Simulation summary

- MoF<sub>6</sub>* on the Mo/N-terminated β-Mo<sub>2</sub>N(001) surface: detailed balance with unit sticking on rev-vdW-DF2 (remark: this method missed its lab check on binding energies) log10 of the desorption rate constant in s⁻¹ (200 °C) -23.6, log10 of the desorption rate constant in s⁻¹ (300 °C) -16.6, log10 of the desorption rate constant in s⁻¹ (400 °C) -11.8
- CF3CHO adsorbed on Ir(111): detailed balance with unit sticking on rev-vdW-DF2 (remark: this method missed its lab check on binding energies) log10 of the desorption rate constant in s⁻¹ (200 °C) 7.0, log10 of the desorption rate constant in s⁻¹ (300 °C) 9.0, log10 of the desorption rate constant in s⁻¹ (400 °C) 10.3
- NH3 adsorbed on Si-terminated ZrSi2(021) (axes c < a < b): detailed balance with unit sticking on RPBE//rev-vdW-DF2 (remark: the same calculation in rev-vdW-DF2 missed its lab check on binding energies) log10 of the desorption rate constant in s⁻¹ (200 °C) 11.4, log10 of the desorption rate constant in s⁻¹ (300 °C) 12.2, log10 of the desorption rate constant in s⁻¹ (400 °C) 12.6
- SiO adsorbed on Rh(211): detailed balance with unit sticking on optB88-vdW//rev-vdW-DF2 (remark: the same calculation in rev-vdW-DF2 missed its lab check on binding energies) log10 of the desorption rate constant in s⁻¹ (200 °C) -22.9, log10 of the desorption rate constant in s⁻¹ (300 °C) -16.0, log10 of the desorption rate constant in s⁻¹ (400 °C) -11.2
- SiBr<sub>4</sub> on a tetragonal MoSi<sub>2</sub>(110) surface terminated by both Mo and Si atoms: detailed balance with unit sticking on r²SCAN+rVV10//rev-vdW-DF2 (remark: the same calculation in rev-vdW-DF2 missed its lab check on binding energies) log10 of the desorption rate constant in s⁻¹ (200 °C) -8.1, log10 of the desorption rate constant in s⁻¹ (300 °C) -3.9, log10 of the desorption rate constant in s⁻¹ (400 °C) -1.0
- AlCp adsorbed on Al/Ir-terminated IrAl(110): detailed balance with unit sticking on rev-vdW-DF2 (remark: this method missed its lab check on binding energies) log10 of the desorption rate constant in s⁻¹ (200 °C) -18.3, log10 of the desorption rate constant in s⁻¹ (300 °C) -12.3, log10 of the desorption rate constant in s⁻¹ (400 °C) -8.1
- HI adsorbed on the Co(0001) surface: detailed balance with unit sticking on rev-vdW-DF2 (remark: this method missed its lab check on binding energies) log10 of the desorption rate constant in s⁻¹ (200 °C) 8.8, log10 of the desorption rate constant in s⁻¹ (300 °C) 9.8, log10 of the desorption rate constant in s⁻¹ (400 °C) 10.5
- CO on the silicon-terminated (021) surface of C49-phase TiSi<sub>2</sub> (lattice parameters a < c < b): detailed balance with unit sticking on optB88-vdW//rev-vdW-DF2 (remark: the same calculation in rev-vdW-DF2 missed its lab check on binding energies) log10 of the desorption rate constant in s⁻¹ (200 °C) 4.8, log10 of the desorption rate constant in s⁻¹ (300 °C) 6.7, log10 of the desorption rate constant in s⁻¹ (400 °C) 8.0
- cyclic CH(CH<sub>2</sub>CH<sub>3</sub>)CH<sub>2</sub>CH<sub>2</sub>CH<sub>2</sub>CH<sub>2</sub>CH<sub>2</sub> adsorbed on the Ru(10-15) surface: detailed balance with unit sticking on optB88-vdW//rev-vdW-DF2 (remark: the same calculation in rev-vdW-DF2 missed its lab check on binding energies) log10 of the desorption rate constant in s⁻¹ (200 °C) 4.1, log10 of the desorption rate constant in s⁻¹ (300 °C) 6.4, log10 of the desorption rate constant in s⁻¹ (400 °C) 7.9
- CH<sub>2</sub>CHCHCCH<sub>2</sub>* on NiSi(010) (Ni/Si termination, cell with b < a < c): detailed balance with unit sticking on r²SCAN+rVV10//rev-vdW-DF2 (remark: the same calculation in rev-vdW-DF2 missed its lab check on binding energies) log10 of the desorption rate constant in s⁻¹ (200 °C) -21.2, log10 of the desorption rate constant in s⁻¹ (300 °C) -14.0, log10 of the desorption rate constant in s⁻¹ (400 °C) -9.0
- MoBr<sub>4</sub>/Mo<sub>3</sub>Si(110) (Si-terminated): detailed balance with unit sticking on rev-vdW-DF2 (remark: this method missed its lab check on binding energies) log10 of the desorption rate constant in s⁻¹ (200 °C) -18.9, log10 of the desorption rate constant in s⁻¹ (300 °C) -12.4, log10 of the desorption rate constant in s⁻¹ (400 °C) -7.9
- Al(CH3)2Cl adsorbed on Mo(110): detailed balance with unit sticking on optB88-vdW//rev-vdW-DF2 (remark: the same calculation in rev-vdW-DF2 missed its lab check on binding energies; some starts fell apart, so it may be short-lived) log10 of the desorption rate constant in s⁻¹ (200 °C) -2.1, log10 of the desorption rate constant in s⁻¹ (300 °C) 1.4, log10 of the desorption rate constant in s⁻¹ (400 °C) 3.9